First-principles data

[PBEsol] Sn₃HfO₈ (I4̄2m): lowest optical phonon at the zone centre (negative if imaginary) = -117.0 cm⁻¹, mean electronic relative permittivity = 5.250, long-wavelength refractive index (mean over directions) = 2.291
[SevenNet-0 (machine-learned potential)] NiFe₂Mn (P3m1): lowest optical phonon at the zone centre (negative if imaginary) = 116.5 cm⁻¹